Within r2SCAN+rVV10, La5PS4 in #139 is found to have a volume of 25.7 Å^3/atom.

Within r2SCAN, Pd5CdP in P4/mmm is found to have a volume of 15.5 Å^3/atom.